| Compound | Space group | Case | Theory | Remark | ²⁹Si isotropic hyperfine coupling constant [MHz] | ²⁹Si anisotropic hyperfine parameter b (with A∥ = a + 2b) [MHz] |
|---|---|---|---|---|---|---|
| diamond cubic Si | Fd-3m | interstitial Fe next to interstitial H, charge 0, spin 3/2, about Cs symmetry, nucleus: Si with 1 H at 1.58 Å, 3 Si at 2.32 to 2.39 Å and 1 Fe at 2.39 Å, 2.39 Å from the atom with the most spin | DD-PBE0 on HSE06 geometries | the isotropic part lacks core polarization | -6.95 | -2.09 |
| alpha-quartz SiO₂ | P3₂21, No. 154 | C_{Si}, charge -1, spin 1/2, about C1 symmetry, nucleus: Si with 4 O at 1.61 to 1.63 Å, 2.65 Å from the atom with the most spin | r2SCAN on HSE06 geometries | this charge is never the stable one; the isotropic part lacks core polarization | -19.4 | -2.13 |
| β-Si₃N₄ | - | V_{N}–Ti_{Si}, charge -3, spin 1, on the N site with 3 Si at a mean 1.74 Å, about Cs symmetry, nucleus: Si with 4 N at 1.67 to 1.74 Å, 4.96 Å from the atom with the most spin, mean of 2 alike | r2SCAN on HSE06 geometries | the ground state is unsure; the isotropic part lacks core polarization | -10.8 | -0.62 |
| 4H-SiC | - | Hᵢ–V_{Si}, 4H polytype, charge 0, spin 3/2, on the hexagonal site of Si, about C3v symmetry, nucleus: Si with 4 C at 1.84 to 1.89 Å, 1.84 Å from the atom with the most spin, mean of 6 alike | HSE06 | a state with opposed spins is lower; not HSE06's ground state; the isotropic part lacks core polarization | 10.9 | 0.18 |